Calculations on Nb3IrN (Cmcm) with DFT-r2SCAN yield an E_f of -0.8 eV per atom.
Calculations on orthorhombic CmVO3 (No. 62) with r2SCAN+U yield an effective mass of holes in the c direction of 3.3 m0, a hole effective mass along the a axis of 3.7 m0 and a hole eff. mass (b direction) of 4.9 m0.
Calculations on monoclinic Sr2V3O9 (No. 14) with r2SCAN+U yield an elastic stiffness constant C11 of 157 GPa, an elastic stiffness constant C12 of 58.5 GPa, an elastic stiffness constant C13 of 54.9 GPa, an elastic stiffness constant C22 of 190 GPa, an elastic stiffness constant C23 of 58.7 GPa and an elastic stiffness constant C33 of 149 GPa.
Calculations on trigonal La3Rh4Bi2Sb2 (No. 164) with DFT-r2SCAN yield a Fermi-level density of states g(E_F) in the presence of SOC of 0.52 per eV per atom.